First-principles data

SevenNet-l3i5 (machine-learned potential) run on HoNaRbKF6 in P4/nmm finished: formation energy per atom = -3.3 eV per atom